When D019 Fe3Sn (P63/mmc) is calculated with r2SCAN, the maximum phonon wavenumber is 269 cm-1, the centroid of the phonon DOS is 169 cm-1, the first-moment Debye temperature is 323 K, the width of the largest phonon bandgap is 0 cm-1, the ZPVE is 31.3 meV per atom and the isochoric specific heat capacity (298 K) is 0.328 J/g·K. When LiNdP4O12 (C2/c) is calculated with r2SCAN, the maximum phonon wavenumber is 1340 cm-1, the highest long-wavelength LO phonon frequency ω_LO is 1333 cm-1, the centroid of the phonon DOS is 527 cm-1, the first-moment Debye temperature is 1011 K, the width of the largest phonon bandgap is 106 cm-1 and the ZPVE is 98.0 meV per atom. We ran r2SCAN on pentlandite-type Co8RuS8 and found that its maximum phonon wavenumber is 486 cm-1, its centroid of the phonon DOS is 279 cm-1, its first-moment Debye temperature is 535 K, its width of the largest phonon bandgap is 36 cm-1, its ZPVE is 51.9 meV per atom and its isochoric specific heat capacity (298 K) is 0.435 J/g·K. When koettigite (Zn3(AsO4)2·8H2O) is calculated with r²SCAN+rVV10, the maximum phonon wavenumber is 3518 cm-1, the highest long-wavelength LO phonon frequency ω_LO is 3516 cm-1, the centroid of the phonon DOS is 953 cm-1, the first-moment Debye temperature is 1828 K, the width of the largest phonon bandgap is 1439 cm-1 and the ZPVE is 177.2 meV per atom.